Computed values

Within r2SCAN+D3(BJ), Al4HfZrN4 (P2/m) is found to have a formation enthalpy of -1.14 eV per atom.